reaction Ni(iPr-amd)2* → Ni(iPr-amd)* + iPr-amd* on Ni/Si-terminated NiSi(111) precovered with 2.6 H per nm², 1.54 nm² cell, iPr-amd: N,N'-diisopropylacetamidinate by optB88-vdW//rev-vdW-DF2 (remark: the same calculation in rev-vdW-DF2 missed its lab check on clean surfaces' barriers; the layer rearranges into a higher form than its reference, and a lower one may exist) => intrinsic activation energy of the surface step, from the adsorbed reactant 0.08 eV
splitting of chemisorbed Al(CH3)2Cl into adsorbed Al(CH3)2 and a chlorine adatom on Al-terminated Ni2Al3(10-11) by rev-vdW-DF2 (remark: this method missed its lab check) => intrinsic activation energy of the surface step, from the adsorbed reactant 0.26 eV, saddle-point energy with respect to the gaseous reactant -1.45 eV
splitting of CHCCHCHC* into co-products CHCHC* and CHC* on the (100) face of iridium by r2SCAN+rVV10//rev-vdW-DF2 (remark: the same calculation in rev-vdW-DF2 missed its lab check) => intrinsic activation energy of the surface step, from the adsorbed reactant 1.80 eV
surface reaction SiI2OCH3(a) → SiIOCH3(a) + I(a) on the Si termination of HfSi(210) (unit cell axes b < c < a) by r2SCAN+rVV10//rev-vdW-DF2 (remark: the same calculation in rev-vdW-DF2 missed its lab check) => intrinsic activation energy of the surface step, from the adsorbed reactant 0.13 eV
*CH2 → *CH + *H on the Co/Si-terminated CoSi2(110) facet by RPBE//rev-vdW-DF2 (remark: a much lower path may exist) => intrinsic activation energy of the surface step, from the adsorbed reactant 1.30 eV
splitting of CCHCO* into co-products CHC* and CO* on the (111) face of platinum by rev-vdW-DF2 (remark: this method missed its lab check) => intrinsic activation energy of the surface step, from the adsorbed reactant 0.87 eV
reaction HI* → H* + I* on Mo(110) precovered with 1.7 PhEt per nm², 1.75 nm² cell, PhEt: ethylbenzene by RPBE//rev-vdW-DF2 (remark: the search may have missed a lower arrangement of the layer; the saddle is mainly another motion than the bond's breaking) => intrinsic activation energy of the surface step, from the adsorbed reactant 0.03 eV, Ea of the reverse step, with the products adsorbed apart as the reference 2.60 eV
reaction Ti(N(CH3)2)4* → Ti(N(CH3)2)3* + N(CH3)2* on Si-terminated C54-TiSi2(111) precovered with 3.9 N(CH3)2 per nm², 1.82 nm² cell by rev-vdW-DF2 (remark: this method missed its lab check on clean surfaces' barriers; the search may have missed a lower arrangement of the layer) => intrinsic activation energy of the surface step, from the adsorbed reactant 2.36 eV, saddle-point energy with respect to the gaseous reactant 1.77 eV
the reaction BH3* → BH2* + H* on Ru(0001) precovered with 1.3 hfac per nm², 1.59 nm² cell, hfac: hexafluoroacetylacetonate by r2SCAN+rVV10//rev-vdW-DF2 (remark: the same calculation in rev-vdW-DF2 missed its lab check on clean surfaces' barriers) => intrinsic activation energy of the surface step, from the adsorbed reactant 0.29 eV, Ea of the reverse step, with the products adsorbed apart as the reference 0.22 eV
AlCl3* → AlCl2* + Cl* on Al/Ni-terminated NiAl(110) with 1.2 iPr-amd per nm², 1.64 nm² cell, iPr-amd: N,N'-diisopropylacetamidinate by optB88-vdW//rev-vdW-DF2 (remark: the same calculation in rev-vdW-DF2 missed its lab check on clean surfaces' barriers; the barrier may be too high, as the path starts above the reactants' lowest state) => intrinsic activation energy of the surface step, from the adsorbed reactant 0.42 eV, saddle-point energy with respect to the gaseous reactant -1.19 eV
elementary step CH2OH* → HCHO* + H* on the Al/Cu-terminated η2-CuAl(001) surface, with cell axes ordered b < c < a by r2SCAN+rVV10//rev-vdW-DF2 (remark: the same calculation in rev-vdW-DF2 missed its lab check) => intrinsic activation energy of the surface step, from the adsorbed reactant 0.79 eV
dissociation of adsorbed CF3C(O)CC(CF3)O into adsorbed CF2C(O)CC(CF3)O and F on Rh(100) by optB88-vdW//rev-vdW-DF2 (remark: the same calculation in rev-vdW-DF2 missed its lab check) => intrinsic activation energy of the surface step, from the adsorbed reactant 0.95 eV
reaction Ru(Cp)* → Ru* + (Cp)* on Al/Ru-terminated RuAl(110) by optB88-vdW//rev-vdW-DF2 (remark: the same calculation in rev-vdW-DF2 missed its lab check; a much lower path may exist; DFT didn't follow the whole path) => intrinsic activation energy of the surface step, from the adsorbed reactant 1.54 eV
reaction AlH3(N(CH3)3)* → AlH2(N(CH3)3)* + H* on Al/Ir-terminated IrAl(110) precovered with 3.9 Al per nm², 1.02 nm² cell by rev-vdW-DF2 (remark: this method missed its lab check on clean surfaces' barriers; the surface itself rearranges; the barrier may be far too high, as the path may not begin at the reactant's lowest pose; the saddle has no imaginary mode on a rigid slab; an earlier saddle may be higher) => intrinsic activation energy of the surface step, from the adsorbed reactant 0.31 eV
reaction MoHCp2* → MoCp2* + H* on Si-terminated hexagonal MoSi2(10-11) by rev-vdW-DF2 (remark: this method missed its lab check; the surface itself rearranges) => intrinsic activation energy of the surface step, from the adsorbed reactant 0.31 eV
splitting of Al(CH3)2Cl* into Al(CH3)Cl* and CH3* on the aluminum-terminated (110) face of Al3Ti already carrying 6.4 adsorbed iodine atoms per square nanometer, 1.4 nm² cell by optB88-vdW//rev-vdW-DF2 (remark: the same calculation in rev-vdW-DF2 missed its lab check on clean surfaces' barriers; the surface itself rearranges; the layer rearranges into a lower form than its reference; an adsorbed state may be short-lived; the layer has a lower arrangement that the search missed; the barrier may be too high, as the path starts above the reactants' lowest state; counts from the reactant's rearranged layer; the top may be too high, as its layer is in a higher form than the reactant's; DFT didn't follow the whole path) => intrinsic activation energy of the surface step, from the adsorbed reactant 2.01 eV
SiH4(ads) → SiH3(ads) + H(ads) on Mo3Si(110) (Si termination, Br precoverage 7.4 nm⁻²), 1.35 nm² cell by r2SCAN+rVV10//rev-vdW-DF2 (remark: the same calculation in rev-vdW-DF2 missed its lab check on clean surfaces' barriers) => intrinsic activation energy of the surface step, from the adsorbed reactant 0.64 eV, saddle-point energy with respect to the gaseous reactant 0.45 eV
Hf(NH2)F4* dissociation into HfF4* and NH2* on the Hf/N-terminated HfN(100) surface by RPBE//rev-vdW-DF2 => intrinsic activation energy of the surface step, from the adsorbed reactant 1.38 eV
splitting of chemisorbed MoO2Br2 into adsorbed MoO2Br and a bromine adatom on Si-terminated Mo5Si3(110) by RPBE//rev-vdW-DF2 (remark: the barrier may be too low, as DFT didn't follow the whole path; it probably has a faster way to split) => intrinsic activation energy of the surface step, from the adsorbed reactant 0.14 eV, saddle-point energy with respect to the gaseous reactant -0.82 eV
the reaction SiHCl3* → SiHCl2* + Cl* on Ru/Si-terminated CsCl-type RuSi(110) precovered with 16.5 Ru per nm², 0.97 nm² cell by optB88-vdW//rev-vdW-DF2 (remark: the same calculation in rev-vdW-DF2 missed its lab check on clean surfaces' barriers; the program warned about an electronic state; an adsorbed state may be short-lived; it may split as it lands; the saddle is mainly another motion than the bond's breaking; further bonds break past the saddle) => intrinsic activation energy of the surface step, from the adsorbed reactant 0.10 eV
Si3H8(ads) → SiH3SiHSiH3(ads) + H(ads) on Si-terminated TaSi2(10-12), CH3-precovered at 7.9 nm⁻², 1.53 nm² cell by r2SCAN+rVV10//rev-vdW-DF2 (remark: the same calculation in rev-vdW-DF2 missed its lab check on clean surfaces' barriers; the surface itself rearranges; the layer rearranges into a lower form than its reference; an adsorbed state may be short-lived; it may split as it lands; the layer has a lower arrangement that the search missed; the saddle has no imaginary mode on a rigid slab; counts from the reactant's rearranged layer; the top may be too high, as its layer is in a higher form than the reactant's; the saddle is mainly another motion than the bond's breaking; further bonds break past the saddle) => intrinsic activation energy of the surface step, from the adsorbed reactant 1.60 eV
Rh(CH2CHCH2)(CO)2* dissociating into Rh(CH2CHCH2)(CO)* and CO* on Si-terminated RhSi (MnP type) (011) (indexed with b < a < c) precovered with 12.6 Si per square nanometre, 1.58 nm² cell by RPBE//rev-vdW-DF2 (remark: an adsorbed state may be short-lived; the barrier may be too high, as the path starts above the reactants' lowest state; the search may have missed a lower arrangement of the layer) => intrinsic activation energy of the surface step, from the adsorbed reactant 1.19 eV
the reaction Co(Me-amd)2* → Co(CH3NC(CH3)NCH2)(Me-amd)* + H* on Co/Si-terminated CoSi(100) precovered with 20.5 Co per nm², 1.56 nm² cell, Me-amd: N,N'-dimethylacetamidinate by r2SCAN+rVV10//rev-vdW-DF2 (remark: the same calculation in rev-vdW-DF2 missed its lab check on clean surfaces' barriers; the energy of spin polarization is rev-vdW-DF2's; the slab's lower magnetic state isn't used; may be off by tenths of an eV, from the treatment of spin; may be bound too weakly, as this method favours another spin) => intrinsic activation energy of the surface step, from the adsorbed reactant 0.69 eV
the reaction Ta(CH3O)(NH2)* → Ta(CH3OH)(NH)* on N-terminated ε-TaN(10-11) by RPBE//rev-vdW-DF2 => intrinsic activation energy of the surface step, from the adsorbed reactant 1.88 eV